First-principles data

HfSnS₃ in Pnma, tin-on-hafnium antisite (Sn_{Hf}), in the growth that favours it most by r2SCAN+rVV10 with HSE06 band edges → formation energy E_f of the defect with charge 0 for a Fermi level at the top of the valence band 0.33 eV, formation energy E_f of the defect with charge -1 for a Fermi level at the top of the valence band 1.64 eV, formation energy E_f of the defect with charge -2 for a Fermi level at the top of the valence band 3.02 eV
BaAgScS₃ in Pnma, zirconium incorporated on the scandium sublattice (Zr_{Sc}) by r2SCAN with HSE06 band edges (remark: further charges may be stable) → free-to-bound emission linewidth at room temperature (hole capture in charge state 0) 0.30 eV